According to r2SCAN+U, perovskite rubidium manganese trifluoride (Pm-3m, #221) has a shear modulus of 34 GPa and an E-modulus of 87 GPa. Experimentally, it has a shear modulus of 34.1 GPa (cubic perovskite, 295 K, Hill average of single-crystal elastic constants, ultrasonic pulse).
According to r2SCAN+rVV10, Zn5TeSe4 (I-4m2, #119) has a shear modulus of 29 GPa and an E-modulus of 74.8 GPa.
According to r2SCAN, ZrPt8 (I4/mmm, #139) has a shear modulus of 85 GPa and an E-modulus of 229 GPa.
According to r2SCAN, hafnium mononitride (P6_3/mmc, #194) has a shear modulus of 176 GPa and an E-modulus of 435 GPa. In the lab, HfN (Fm-3m) shows a shear modulus of 141 GPa (isotropic average) and a Young's modulus of 420 GPa (ceramic, 298 K, 5% porosity).
According to r2SCAN+U, MgV4O10 (Amm2, #38) has a shear modulus of 24 GPa and an E-modulus of 65 GPa.
At the r2SCAN level, Rb2CuVS4 (Fddd) shows a shear modulus of 11 GPa and an E-modulus of 28 GPa.
According to r2SCAN, LaAu3In4 (P4/mmm, #123) has a shear modulus of 23 GPa and an E-modulus of 64 GPa.
At the r2SCAN level, LiFe6Ge6 (P6/mmm, #191) shows a shear modulus of 80 GPa and an E-modulus of 199 GPa.
According to r2SCAN, TaRu7 (P-6m2, #187) has a shear modulus of 162 GPa and an E-modulus of 415 GPa.
At the r2SCAN level, Ag2MgGeTe4 (I-4, #82) shows a shear modulus of 14 GPa and an E-modulus of 37 GPa.
At the r2SCAN level, Sr3Ga3NbSi2O14 (P321) shows a shear modulus of 50 GPa and an E-modulus of 129 GPa.
According to r2SCAN, ZrZn2Sn (P4/mmm, #123) has a shear modulus of 63 GPa and an E-modulus of 157 GPa.